DFT results

optB88-vdW//rev-vdW-DF2 run on reaction cyclo[CH(SiCl2)CHCHCHCH]* → cyclo[CH(SiCl)CHCHCHCH]* + Cl* on Si-terminated ZrSi2(021) (axes c < a < b) (remark: not checked against measurements) finished: reaction energy for separately adsorbed reactants and products = -0.55 eV
r2SCAN+rVV10 run on BuOH adsorbed on amorphous Al2O3 with 7.2 OH per nm², coverage 0.90 × 10¹⁴ cm⁻², molecular state (remark: one small patch, and a learned potential made the glass; the surface is metastable, as it has a lower form) finished: closest bonding distance of adsorbate O to surface Al = 1.99 angstrom, largest change in d(C–O) from the free to the adsorbed molecule = 0.031 angstrom
HSE06 run on oxygen interstitial (O_i) in a-In-Ga-Zn-O with In:Ga:Zn = 2:1:1, at a site where it rests at charge 0 as a peroxide ion, with O bonded to Zn at 2.06 Å, In at 2.18 Å, In at 2.40 Å, and O bonded to In at 2.16 Å, In at 2.19 Å, Zn at 2.28 Å, Fermi level at the conduction band minimum, against ½O2 (remark: a learned potential made the glass; not checked against measurements, and a related check on crystals missed; a single hole may be bound too weakly; one site in one model) finished: defect formation energy, q = -1 = 0.50 eV
r2SCAN run on amorphous In-Ga-Zn-O (In:Ga:Zn = 3:1:2), 12 Ga atoms, quenched sample no. 3, free of defects (remark: such values missed their lab check; a learned potential made the glass) finished: avg. ⁷¹Ga QCC magnitude (C_Q, all sites) = 12.5 MHz, mean absolute ⁷¹Ga C_Q of the 10 GaO4 sites = 12.6 MHz
LAK on r2SCAN geometries run on amorphous In-Ga-Zn-O (In:Ga:Zn = 2:3:1), O atom (bonded to 2 In and 1 Ga; 2.24 Å from the defect) at an O vacancy holding two H (charge 0; as two H on metals; the missing O was bonded to 2 In, 1 Ga and 1 Zn; nearest metals In at 1.8 Å, Ga at 2.1 Å, Zn at 2.4 Å, In at 2.4 Å and In at 3.4 Å) (remark: such values missed their lab check; a learned potential made the glass) finished: C_Q(¹⁷O) = 4.67 MHz
transition-state theory on optB88-vdW//r2SCAN+rVV10 run on amorphous MoO₃ with 4.1 × 10¹⁴ OH/cm² (model of Mo native oxide), reaction O-[C6H11]* + HfCl4 → O-HfCl3* + [C6H11]Cl at a full inhibitor layer of 3-hexyne (bound by hexyne + H* → C6H11*; 2.7 per nm²), 1.46 nm² supercell, gas pressure 10 Pa (remark: not checked against measurements; one patch of a glass that a learned potential made; other bonds change too; with estimated vibrations) finished: common logarithm of k_des in s⁻¹ for the volatile product at 250 °C = 12.6
scalar-relativistic PBE0 run on isolated neutral Co–Pt atom pair, head-on approach along the lowest potential curve found, at the stated c.m. energy (remark: not checked against measurements; lacks spin-orbit coupling, which matters here) finished: minimum internuclear distance at a collision energy of 1 eV = 1.750 angstrom, minimum internuclear distance at a collision energy of 3 eV = 1.673 angstrom, minimum internuclear distance at a collision energy of 10 eV = 1.519 angstrom, minimum internuclear distance at a collision energy of 30 eV = 1.321 angstrom, minimum internuclear distance at a collision energy of 100 eV = 1.079 angstrom
PW6B95-D3(BJ)//ωB97X-D3(BJ) run on reactant complex of the gas-phase protolysis Ir(acac)(cod) + N2H4 → Ir(NH2NH)(cod) + Hacac, singlet; Hacac: acetylacetone (enol), acac: acetylacetonate, cod: 1,5-cyclooctadiene (remark: not checked against measurements) finished: H − H(separated reactants) at 298 K = -10.7 kJ/mol
r2SCAN+rVV10 with PBEsol's Born charges and ε∞ run on rutile TiO₂–GeO₂ with (001) superlattice ordering, 2 cation layers alternating with 1, unstressed P21/c phase, parent rutile axes with a ≤ b, single-domain state at 0 K, strain held fixed (remark: this method missed its lab check; undoped rutile TiO2 comes out much too soft) finished: mean out-of-plane relative permittivity over a field sweep of ±1 MV cm⁻¹ = 54.3, dielectric polarisation induced along the layer normal by a 1 MV cm⁻¹ field = 4.72 μC/cm2, stored energy density at an out-of-plane field of 1 MV/cm = 2.36 J/cm³
r2SCAN+rVV10 run on N₂H₄ adsorbed on the α-quartz SiO₂ (0001) surface (9.7 geminal silanols nm⁻²), coverage 0.70 × 10¹⁴ cm⁻², molecular state (remark: this method missed its lab check) finished: ΔE_ads (negative means binding) = -0.73 eV
detailed balance with unit sticking on rev-vdW-DF2 run on MoO₂Cl adsorbed on the Mo/N-terminated (001) surface of β-Mo₂N (remark: this method missed its lab check on binding energies) finished: log10 of the thermal desorption rate constant k_des in s⁻¹ at 200 °C = -37.7, log10 of the thermal desorption rate constant k_des in s⁻¹ at 300 °C = -27.8, log10 of the thermal desorption rate constant k_des in s⁻¹ at 400 °C = -20.8
r2SCAN run on near-interfacial oxygen vacancy in the SiO₂/Si(110) system, distance to interface 2 = 0.6 Å, in a-SiO₂, Si coordination number 2 (remark: one site in one model; one charge is only metastable; not converged with the cell's size; the same calculation in HSE06 missed its lab check) finished: energy of the +2/+1 charge transition level above the valence-band maximum of silicon = -0.21 eV, energy of the +2/0 charge transition level above the valence-band maximum of silicon = -1.46 eV
RPBE//rev-vdW-DF2 run on elementary step CH₂NC(CH₃)NC* + O* → CHNC(CH₃)NC* + OH* on Ir(111) finished: E_act vs. separately adsorbed reactants = 1.05 eV
PBEsol run on nickel disilicide (NiSi₂) (space group Fm-3m), random distribution of Ge on the Si sublattice, defect-to-lattice-site ratio 5.8:100, corresponding to 9% of the silicon positions finished: minimum Ge–Ge nearest-neighbor distance = 2.72 angstrom, minimum Ge–Ni nearest-neighbor distance = 2.35 angstrom, minimum Ge–Si nearest-neighbor distance = 2.68 angstrom, minimum Ni–Ni nearest-neighbor distance = 3.67 angstrom, minimum Ni–Si nearest-neighbor distance = 2.27 angstrom, minimum Si–Si nearest-neighbor distance = 2.65 angstrom
HSE06 run on H at an O vacancy site in amorphous In Zn oxide with In and Zn in the atomic ratio 1:3 (remark: a learned potential made the glass; not checked against measurements; in r2SCAN it would probably ionise first at some sites) finished: standard deviation over sites of the lowest single-hop barrier, charge +1, from H on metal to a hydroxyl = 0.29 eV
DD-RSH-CAM run on cristobalite-like germanium diselenide (space group I-42d), Y_Ge center (remark: this method missed its lab check) finished: trap level E_t − E_v (1-/1+) = 0.88 eV, trap depth E_c − E_t (1-/1+) = 1.99 eV
r2SCAN run on amorphous In-Ga-Zn-O (In:Ga:Zn = 2:1:2), O atom (bonded to 3 In and 1 Ga; 2.85 Å from the defect) at an O vacancy (charge 0; the missing O was bonded to 2 In, 1 Ga and 1 Zn; nearest metals Zn at 1.5 Å, In at 1.9 Å, Ga at 2.5 Å, In at 2.6 Å and Zn at 3.1 Å) (remark: such values missed their lab check; a learned potential made the glass) finished: C_Q(¹⁷O) = -1.68 MHz, EFG asymmetry parameter η = 0.65
RPBE//rev-vdW-DF2 run on WI₃ adsorbed on the W(110) surface (remark: the same calculation in rev-vdW-DF2 missed its lab check; a bond is so stretched that an adsorbate may be little more than its pieces; some starts fell apart, so it may be short-lived) finished: binding energy to the surface (negative if bound) = -5.57 eV, formation energy, ΔE_form, using solid W, HI gas and H₂ gas as references = -4.19 eV
LAK on r2SCAN geometries run on amorphous In-Ga-Zn-O (In:Ga:Zn = 1:3:6), O atom (neighbours Zn at 1.90 Å (which has 4 O), Zn at 2.00 Å (3 O), Zn at 2.02 Å (5 O), In at 2.09 Å (6 O); 3.14 Å from the defect) at an O vacancy (charge +1; the missing O was bonded to 4 Zn; nearest metals Zn at 1.8 Å, Zn at 2.1 Å, Zn at 2.7 Å, Zn at 2.8 Å and Ga at 3.5 Å) (remark: a learned potential made the glass; this form is never the stable one in HSE06) finished: local s spin magnetization inside the PAW sphere = 0.005 electrons, α minus β p-electron population in the atom's PAW sphere = 0.045 electrons
PBE0-D3(BJ) run on gas-phase reaction SiMe2(OMe)2 + H2O → SiMe(OH)(OMe)2 + CH4 finished: absolute value of the TS imaginary frequency = 1230 1/cm, TS O-H bond distance (cleaving bond) = 1.239 angstrom, TS Si-C bond distance (cleaving bond) = 2.200 angstrom, transition-state C-H bond length (bond being formed) = 1.351 angstrom, transition-state Si-O bond length (bond being formed) = 1.883 angstrom
r2SCAN run on Si3Ge (P-4m2) with Al on 2.08% of the Si sites (7.5×10²⁰ cm⁻³), ordered alloy, periodic array of neutral dopants, site beside 2 Si and 2 Ge, at the undoped r2SCAN lattice, site symmetry mm2, no spin-orbit coupling (remark: not checked against measurements; another form is close in energy, and other methods may prefer it) finished: depth of E_F below the valence-band edge for rigid undoped-host bands with the same hole count = 0.285 eV, DOS at the Fermi level in the rigid-band approximation (undoped host, same hole density) = 4.4e+21 per eV per cm³
HSE06 on r2SCAN geometries run on amorphous InGaZnO4 of low density (5.24 g/cm³), H atom (neighbours Zn at 1.59 Å (which has 3 O), Zn at 1.65 Å (3 O); nearest O at 2.55 and 2.62 Å) at an O vacancy holding one H (charge -1; as H on metal; the missing O was bonded to 1 Ga and 2 Zn; nearest metals Zn at 1.6 Å, Ga at 1.7 Å, Zn at 2.1 Å, Zn at 2.8 Å and Zn at 3.7 Å) (remark: such values missed their lab check, which had only other elements; a learned potential made the glass; it may ionize in a larger cell; metals trap two of the electrons, and in HSE06 such forms are almost never as stable as charge +1) finished: C_Q (e²qQ/h) of ²H = 0.080 MHz, EFG asymmetry parameter η = 0.43
r2SCAN+rVV10 run on P21/c monoclinic phase of HfO₂ with Al dopants at 6.25% of cation sites and charge-neutralizing O vacancies at 1.56% of sites, on a (001) polar-phase template at +1% epitaxial strain, in its own energetically favored orientation, one Hf₃₀Al₂O₆₃ quasirandom configuration finished: average Bader charge of Al = 2.59 e, average Bader charge of Hf = 2.72 e, average Bader charge of O = -1.38 e
a collision-limit estimate on r2SCAN-D4//PBE0-D3(BJ) with Lindemann falloff run on gas-phase reaction CHCCHCCHCHO → CHCCCCHCHO + H (remark: not checked against measurements) finished: log₁₀ k_ub (s⁻¹), upper bound at T = 300 °C and p(N₂) = 100 Pa = -11.1